{"formula": "p(2×2) asymmetric-dimer reconstruction of clean Si(100)", "case": "F atom (in C4F6, which has no bond to the surface; bonded to C; F-C 1.35 Å; one of 4 alike) of reacted octafluorocyclobutane (split into C4F6 (with no bond to the surface) and 2 × F (on Si)), coverage 0.85 per nm²", "xc": "r²SCAN+rVV10", "remark": "other products may be lower", "height z (z = 0 at the top heavy atom of the adsorbate-free surface) [angstrom]": 4.5}
{"formula": "(2×2)-O/Ru(0001) (0.25 ML, hcp hollow)", "case": "Cl atom (bonded to Si, and to Ru of the surface; Cl-Si 2.39 Å, Cl-surface Ru 2.41 Å; one of 2 alike) of intact adsorbed Si2Cl6, coverage 0.99 per nm²", "xc": "r²SCAN+rVV10", "remark": "at best metastable, as a reacted form is lower", "height z (z = 0 at the top heavy atom of the adsorbate-free surface) [angstrom]": 1.2}